Simulation summary

Task: estimate the LDA result for V4SeTe7 (P3m1) (remark: doubtful: it includes the strain energy of another functional's geometry).
Answer: formation energy per atom -0.3 eV/atom

Q: What does PBEsol give for Mo3NbCN3 (Amm2)?
A: The formation energy per atom is -0.5 eV/atom.

Q: What does rev-vdW-DF2 give for HfO3 (Cmcm)?
A: The average electron effective mass is 1.00 m_e.

Q: What does r²SCAN+rVV10 give for YCo2Si2 (I4/mmm) (at a pressure of 5 GPa)?
A: The atomic volume is 14 Å³/atom.

Q: What does r²SCAN+D3(BJ) give for 4Hc-TaSe2 (P6_3mc) ((0001) biaxial strain, ε = +0.5%)?
A: The average DOS within approximately ±0.4 eV of the Fermi level is 0.641 states/eV per atom, the E(ε) − E(0) is 0.770 meV atom⁻¹ and the average in-plane normal stress (+ tensile, − compressive) is 1.103 GPa.

Q: What does HSE06 give for BaZrTi2O7 (C2)?
A: The atomic volume is 15 Å³/atom.

Q: What does rVV10 give for FeNi2Ga (P4/mmm) (at a pressure of 2.5 GPa)?
A: The atomic volume is 12 Å³/atom.

Q: What does PET-MAD-S 1.6 (machine-learned potential) give for Ba2WInO6 (Fm-3m)?
A: The bulk modulus B is 146 GPa.